rock-salt LaSb / r2SCAN / density of states N(E) averaged over approximately EF ± 0.2 eV 0.073 states/eV per atom
CoNiGeSi in Pmc21, -2% uniaxial strain along [001] / PBEsol / density of states N(E) averaged over approximately EF ± 0.2 eV 0.333 states/eV per atom / energy difference ΔE with respect to the unstrained lattice 1.621 meV per atom / σ (uniaxial, tension positive) -1.887 GPa
Co6TaTi in P4/mmm, no. 123, +1% strain applied along the [100] axis / PBEsol / density of states N(E) averaged over approximately EF ± 0.2 eV 1.141 states/eV per atom / energy difference ΔE with respect to the unstrained lattice 0.864 meV per atom / σ (uniaxial, tension positive) 2.379 GPa
KS2Ti in R-3m, no. 166 / PBE / density of states N(E) averaged over approximately EF ± 0.2 eV 0.443 states/eV per atom / Fermi velocity averaged over the Fermi surface 1.939 10⁵ m/s / degree of spin polarisation around EF 60.73 % / largest on-site spin moment 0.769 Bohr magnetons
BaBi2Sn2 in P-3m1, no. 164 / LAK (remark: doubtful) / density of states N(E) averaged over approximately EF ± 0.2 eV 0.436 states/eV per atom
Si4TaTi3 in Pmmm, no. 47, -3.6% strain along [001], no Poisson relaxation / PBEsol / density of states N(E) averaged over approximately EF ± 0.2 eV 0.578 states/eV per atom / energy difference ΔE with respect to the unstrained lattice 17.06 meV per atom / σ (uniaxial, tension positive) -10.58 GPa
YMo4N5 in P4/mmm / PBEsol / density of states N(E) averaged over approximately EF ± 0.2 eV 0.718 states/eV per atom
PbSiC2 in Pmm2 / LDA / density of states N(E) averaged over approximately EF ± 0.2 eV 0.307 states/eV per atom / Fermi velocity averaged over the Fermi surface 7.876 10⁵ m/s
beta-Nb2N in P-31m / WC (remark: doubtful: the k-mesh, or the interpolation on it, may be too coarse) / density of states N(E) averaged over approximately EF ± 0.2 eV 0.385 states/eV per atom
GeSn in Pmna, no. 53, +1% biaxial strain in (001), no Poisson relaxation / WC / density of states N(E) averaged over approximately EF ± 0.2 eV 0.101 states/eV per atom / energy difference ΔE with respect to the unstrained lattice 2.048 meV per atom / ⟨σ∥⟩ (tension positive) 1.071 GPa
NdPt5 in P6/mmm, no. 191 / PBE / density of states N(E) averaged over approximately EF ± 0.2 eV 1.726 states/eV per atom / degree of spin polarisation around EF 58.27 % / largest on-site spin moment 3.036 Bohr magnetons
CoNi6Pt in P4/mmm, no. 123 / LDA / density of states N(E) averaged over approximately EF ± 0.2 eV 1.514 states/eV per atom / degree of spin polarisation around EF -65.98 % / largest on-site spin moment 1.754 Bohr magnetons
InPbTe in R-3m, no. 166 / LDA (VWN) / density of states N(E) averaged over approximately EF ± 0.2 eV 0.226 states/eV per atom
CSi2 in P-3m1, no. 164, +1.5% strain along [11-20], no Poisson relaxation / GFN1-xTB (tight binding) (remark: doubtful: it relaxed to a cell whose proportions differ from the given one's by over 8%) / density of states N(E) averaged over approximately EF ± 0.2 eV 0.145 states/eV per atom / energy difference ΔE with respect to the unstrained lattice 2.022 meV per atom / σ (uniaxial, tension positive) 3.193 GPa
Si4TaTi in F222, no. 22 / PBE / density of states N(E) averaged over approximately EF ± 0.2 eV 0.247 states/eV per atom
NbSSe, two-dimensional crystal, cell parameters taken from MoSSe / LDA / density of states N(E) averaged over approximately EF ± 0.2 eV 0.919 states/eV per atom
Cu3Cd3P4 in P-43m, on the lattice of Cu3Zn3P4 / PBEsol / density of states N(E) averaged over approximately EF ± 0.2 eV 0.423 states/eV per atom
rock-salt LuSe in Fm-3m, no. 225 / PBE / density of states N(E) averaged over approximately EF ± 0.2 eV 0.496 states/eV per atom / Fermi velocity averaged over the Fermi surface 8.344 10⁵ m/s / isotropic shear modulus μ (Hill approximation) 21.95 GPa / Young's modulus (Voigt–Reuss–Hill average) 60.53 GPa / elastic stiffness constant C11 203.0 GPa / elastic stiffness constant C12 23.08 GPa
L12 Ga3Sc in Pm-3m, no. 221 / LAK / density of states N(E) averaged over approximately EF ± 0.2 eV 0.378 states/eV per atom
AgIn in P4/mmm / PW91 / density of states N(E) averaged over approximately EF ± 0.2 eV 0.348 states/eV per atom / Fermi velocity averaged over the Fermi surface 12.45 10⁵ m/s
AsClHg2 in R3m, no. 160 / revPBE / density of states N(E) averaged over approximately EF ± 0.2 eV 0.163 states/eV per atom
AlFe2SbY2 in Amm2, no. 38 / PBEsol / density of states N(E) averaged over approximately EF ± 0.2 eV 1.015 states/eV per atom / degree of spin polarisation around EF -10.78 % / largest on-site spin moment 1.699 Bohr magnetons
B2 MgAg in Pm-3m / WC / density of states N(E) averaged over approximately EF ± 0.2 eV 0.277 states/eV per atom / Fermi velocity averaged over the Fermi surface 12.67 10⁵ m/s
AsBiMnV in P3m1, no. 156 / WC / density of states N(E) averaged over approximately EF ± 0.2 eV 0.629 states/eV per atom / Fermi velocity averaged over the Fermi surface 2.217 10⁵ m/s / degree of spin polarisation around EF -3.96 % / largest on-site spin moment 2.794 Bohr magnetons